At the r2SCAN+rVV10 level, a surface Cu atom (bonded to 9 Cu, and to P of the adsorbate; 0.3 Å above the adsorbate-free surface's top heavy atom) beside intact adsorbed P(NMe2)3 on clean Cu(111) (surface coverage 1.14 nm⁻²) shows a shortest bond length Cu-Cu of 2.55 Å, a longest bond length Cu-Cu of 2.72 Å and a bond length Cu-P (to the adsorbate) of 2.30 Å.